Calculated properties

Sr2NdBiO6 in P21/c, (001) surface, ending in 2 O over NdBi, from the bulk band edges by DFT-HSE06 (remark: 4f levels left out) => ionization potential 6.34 eV